Task: estimate the TPSS result for WMo (No. 65).
Answer: mean density of states in a window of roughly ±0.2 eV centred on EF 0.534 states/eV per atom and mean carrier speed at the Fermi energy 7.688 10⁵ m/s

Task: estimate the AM05 result for HfZrTi₂N₄ (No. 12).
Answer: mean density of states in a window of roughly ±0.2 eV centred on EF 0.395 states/eV per atom